{"compound": "hexagonal LaY", "space_group": "#194", "system": "(10-10) surface plane, film thickness 9.6 Å", "method": "GGA-PBE", "work function [eV]": 3.2}
{"compound": "4H-Ag", "space_group": "#194", "system": "(0001) surface plane, film thickness 11.7 Å", "method": "GGA-PBEsol", "work function [eV]": 4.6, "measured": "Ag (Fm-3m): work function 4.74 eV"}